Calculated properties

Cc Cu2SiSe3(010) on F-43m AlSb(110) / r2SCAN+rVV10 / ideal work of separation 0.59 J m⁻² / shortest film–substrate distance 2.44 angstrom / interface dipole 0.46 eV
hexagonal Mn5Ge3(0001) on trigonal SrZn2P2(0001) / r2SCAN+rVV10 (remark: this method failed a lab check: work of separation) / ideal work of separation 1.94 J m⁻²
R-3m RbNdSe2(10-11) on R-3c AlF3(11-20) / r2SCAN+rVV10 / ideal work of separation 0.93 J m⁻² / shortest film–substrate distance 2.35 angstrom / interface dipole -2.92 eV
tetragonal BaWO4(001) on cubic SiGe(110) / r2SCAN+rVV10 / ideal work of separation 0.68 J m⁻² / shortest film–substrate distance 1.74 angstrom / interface dipole -1.94 eV